DFT results

Formula; Space group; Functional; DOS within ~0.2 eV of EF [states/eV per atom]
Ti5Ge; Cmmm; LDA; 1.170